DFT results

AlSiO3 (space group P-31m, No. 162), temperature: 300; Boltzmann equation in the hybrid HSE06; mean lattice thermal conductivity at 300 K by the Boltzmann equation in HSE06: 59.22 W/(m K); lattice thermal conductivity in its worst direction at 300 K by the Boltzmann equation in HSE06: 45.25 W/(m K); ratio of the best direction's lattice thermal conductivity to the worst's at 300 K by the Boltzmann equation in HSE06: 1.46; mean width of the phonons, as a share of their frequency, at 300 K by the Boltzmann equation in HSE06: 0.55 %; share of the lattice thermal conductivity that is tunnelling between modes at 300 K by the Boltzmann equation in HSE06: 1.06 %
chalcopyrite-type ZGP, temperature: 300, grain: 20; Boltzmann equation in the hybrid HSE06; mean lattice thermal conductivity at 300 K by the Boltzmann equation in HSE06: 40.77 W/(m K); lattice thermal conductivity in its worst direction at 300 K by the Boltzmann equation in HSE06: 40.13 W/(m K); ratio of the best direction's lattice thermal conductivity to the worst's at 300 K by the Boltzmann equation in HSE06: 1.05; mean width of the phonons, as a share of their frequency, at 300 K by the Boltzmann equation in HSE06: 0.73 %; share of the lattice thermal conductivity that is tunnelling between modes at 300 K by the Boltzmann equation in HSE06: 0.45 %; mean lattice thermal conductivity in HSE06 at 300 K in grains of 20 nm: 4.41 W/(m K) [experimental value: thermal conductivity = 36 W/(m K) (chalcopyrite, single crystal)]
Y2O4 (space group C2/m, No. 12), temperature: 300; Boltzmann equation in the hybrid HSE06; mean lattice thermal conductivity at 300 K by the Boltzmann equation in HSE06: 16.93 W/(m K); lattice thermal conductivity in its worst direction at 300 K by the Boltzmann equation in HSE06: 15.11 W/(m K); ratio of the best direction's lattice thermal conductivity to the worst's at 300 K by the Boltzmann equation in HSE06: 1.18; mean width of the phonons, as a share of their frequency, at 300 K by the Boltzmann equation in HSE06: 1.23 %; share of the lattice thermal conductivity that is tunnelling between modes at 300 K by the Boltzmann equation in HSE06: 1.16 %
Pd2TlSe3 (space group P-3m1, No. 164), temperature: 300; Boltzmann equation in the hybrid HSE06; mean lattice thermal conductivity at 300 K by the Boltzmann equation in HSE06: 1.03 W/(m K); lattice thermal conductivity in its worst direction at 300 K by the Boltzmann equation in HSE06: 0.21 W/(m K); ratio of the best direction's lattice thermal conductivity to the worst's at 300 K by the Boltzmann equation in HSE06: 6.85; mean width of the phonons, as a share of their frequency, at 300 K by the Boltzmann equation in HSE06: 2.30 %; share of the lattice thermal conductivity that is tunnelling between modes at 300 K by the Boltzmann equation in HSE06: 10.88 %